Simulation summary

BEEF-vdW predicts that HfTa2C in Cmcm, no. 63 (remark: doubtful: it includes the strain energy of another functional's geometry) has an energy per atom referenced to the Cmmm-ordered phase with 67% unlike pairs of 133.3 meV per atom.